Calculations on the Li + Ni system (two neutral atoms in free space) (lowest-energy state found, zero impact parameter, as a function of c.m. collision energy) with scalar-relativistic PBE0 (remark: not checked against measurements) yield a r_min(E = 1 eV) of 1.462 angstrom, a r_min(E = 3 eV) of 1.310 angstrom, a r_min(E = 10 eV) of 1.033 angstrom, a r_min(E = 30 eV) of 0.822 angstrom, a r_min(E = 100 eV) of 0.605 angstrom and a r_min(E = 300 eV) of 0.4172 angstrom.
Calculations on the reaction Si-Si + HF → Si-F + H-Si of one molecule with one Si-Si bond in amorphous Si:H at 10 at.% H concentration (cell composition H₁₂Si₁₀₈) (at one 2.43 Å bond picked for a low product, with the attacked Si bonded to 4 Si, and the leaving Si to 4 Si at angles of 62°, 91° and 119° to the bond, with the molecule beside it, before it reacts) with r2SCAN+rVV10 (remark: a learned potential made the glass) yield a distance between the attacked and leaving Si atoms of 2.44 angstrom, a distance from the molecule-derived F to the attacked Si site of 2.97 angstrom, a d(F_molecule–H_transferred) of 0.99 angstrom and a separation between the departing silicon and the hydrogen being transferred of 3.52 angstrom.
With HSE, we obtain for the Au interstitial in baddeleyite-type hafnium(IV) oxide (using elemental reference phases for the atomic chemical potentials) (remark: a lower state may be missing; not checked against measurements) a formation energy with the Fermi level at midgap of 6.00 eV, a most stable charge state with the Fermi level at midgap of 1 e, a ΔEf(q = +3) with the Fermi energy at the VBM of -1.06 eV, a ΔEf(q = +1) with the Fermi energy at the VBM of 3.15 eV and a ΔEf(q = -1) with the Fermi energy at the VBM of 10.87 eV.
With rev-vdW-DF2, we obtain for a (101̄1) slab of niobium disilicide (NbSi₂) (P6₄22) (outer planes as cut: NbSi/Si/Si2/Si at depths of 0.0/0.5/1.2/1.8 Å) (remark: not checked against measurements) a γ_surf (at mid-range chemical potentials) of 2.40 J m⁻², a γ_surf (Si-poor limit) of 2.48 J m⁻² and a γ_surf (Si-rich limit) of 2.32 J m⁻².
With GGA-PBEsol, we obtain for the band of the in-plane vibration of H bonded to three Ru (the lower in wavenumber of 2 such; one mode per cell) at the reacting site after the step H2O → OH* + H* (H2O dissociates at a bond to H) on uncovered (0001) face of ruthenium (cell area 1.0 nm²) (remark: such values missed their lab check in r2SCAN+rVV10; the product may have lower forms) a band position (harmonic approximation) of 799 cm-1.
Calculations on the first transition state in the aqueous cleavage of the Hf-N bond of Hf(OH)3-NHHf(OH)3 (a cluster model of the oxidised surface of a nitride of Hf) by H3PO4 (3 further explicit waters, etchant at 1 mol/L, a path on which the metal first binds the new group; at this point: Hf-O forms) with ωB97M-V/SMD//B3LYP-D4 yield a Wiberg bond index of the Hf–N bond to the leaving group of 0.48, an intrinsic atomic orbital (IAO) charge on the Hf center of 1.80 e, a q_IAO(leaving N) of -0.98 e and a Wiberg bond index of the forming Hf–O bond of 0.04.
Calculations on the reaction ZnHCl(g) + e⁻ → ZnH⁻(g) + Cl(g) with B2GP-PLYP-D3(BJ)//ωB97X-D3(BJ) (remark: not checked against measurements) yield a minimum energy thermochemically required for the reaction at 0 K of 3.85 eV.
Calculations on interstitial H in the subsurface of Co/Si-terminated CoSi(100) (energetically most favourable site up to 2.15 Å into the slab, at 1.3 H atoms per square nanometre) with BEEF-vdW on rescaled rev-vdW-DF2 geometries (remark: the same calculation in rev-vdW-DF2 missed its lab check on pure metals; the clean slab may be magnetic) yield an E_abs(H) vs. ½ H₂(g) (exothermic if < 0) of 0.83 eV.